Simulation summary

formula, case, theory, remark, stable charge state at the VBM of amorphous InGaZnO4 [e], "equilibrium defect charge in the n-type limit, EF = EC of amorphous InGaZnO4 [e]"
an O vacancy near the interface of amorphous SiO2 on amorphous InGaZnO4 (model 2), "1.2 Å into the amorphous InGaZnO4 from interface 1, at a site bonded to 1 In + 2 Zn", HISS, one site in one model; shallow levels aren't counted; the defect moves or rebonds away from this site; a nearby site is lower; a lower structure may be missing, 2, 0.00